Simulation summary

We ran Boltzmann equation in the hybrid HSE06 on TaV2O6 (P1, no. 1) (remark: without scattering by spins) and found that its ratio of the best direction's lattice thermal conductivity to the worst's at 300 K by the Boltzmann equation in HSE06 is 1.28, its lattice thermal conductivity in its worst direction at 300 K by the Boltzmann equation in HSE06 is 8.86 W/(m K) and its mean lattice thermal conductivity in HSE06 at 300 K is 10.2 W/(m K). When Al2GeS (I-42d) is calculated with Boltzmann equation in r²SCAN, the share of the lattice thermal conductivity that is tunnelling between modes at 300 K by the Boltzmann equation in r2SCAN is 1.00 %, the ratio of the best direction's lattice thermal conductivity to the worst's at 300 K by the Boltzmann equation in r2SCAN is 1.06, the lattice thermal conductivity in its worst direction at 300 K by the Boltzmann equation in r2SCAN is 16.37 W/(m K), the mean width of the phonons, as a share of their frequency, at 300 K by the Boltzmann equation in r2SCAN is 0.70 %, the mean lattice thermal conductivity at 300 K by the Boltzmann equation in r2SCAN is 16.71 W/(m K) and the mean lattice thermal conductivity in r2SCAN at 300 K in grains of 20 nm is 3.66 W/(m K). We ran DFT-r2SCAN on the (211) surface plane of Pb2ZrTiO6 (Fm-3m, no. 225) and found that its surface energy is 0.9 J/m². We ran DFT-r2SCAN on Hf2SnN MAX phase and found that its density is 12.24 g/cm³, its energy above competing phases is 65 meV/atom, its cohesive energy is 6.28 eV/atom and its states at Fermi level is 0.37 per eV per atom. We ran rev-vdW-DF2 on InGeTe3 (P-31m, no. 162) and found that its density is 5.93 g/cm³ and its energy above competing phases is 12 meV/atom. When monoclinic Ba2TiO4 is calculated with DFT-r2SCAN, the energy of formation is -3.3 eV per atom. In experiments on it, the formation enthalpy is -2243 kJ/mol (298 K). When AgAl3As2Te2 (P-4m2, no. 115) is calculated with PBEsol, with the gap widened to HSE06's, the electronic permittivity with the gap widened to HSE06's is 8.0 and the static permittivity with the gap widened to HSE06's is 9.9. When defect chalcopyrite ZnGa2Te4 is calculated with DD-r²SCANH with spin-orbit coupling, the excess of the least direct gap over the band gap by DD-r2SCANH is 0.08 eV.